An Ir-on-Ge substitution in tetragonal GeO2 (charge 0, spin 1/2, about D2h symmetry, nucleus: Ge with 6 O at 1.86 to 1.92 Å, 2.92 Å from the atom with the most spin, mean of 2 alike) was studied in DD-PBE0 on HSE06 geometries (remark: the isotropic part lacks core polarization), where its isotropic hyperfine coupling A_iso of the ⁷³Ge nucleus equals 2.33 MHz and its anisotropic ⁷³Ge hyperfine coupling constant b (A∥ = a + 2b) equals -0.07 MHz.
Within PBEsol on HSE06 geometries, Ta on Ge's site in diamond-cubic Ge (Fd-3m) (at the measured lattice, charge -1, spin 1, about Td symmetry, nucleus: Ge with 3 Ge at 2.44 Å and 1 Ta at 2.52 Å, 2.52 Å from the atom with the most spin, mean of 4 alike) (remark: the isotropic part lacks core polarization) is found to have an isotropic hyperfine coupling A_iso of the ⁷³Ge nucleus of 11.9 MHz and an anisotropic ⁷³Ge hyperfine coupling constant b (A∥ = a + 2b) of 0.27 MHz.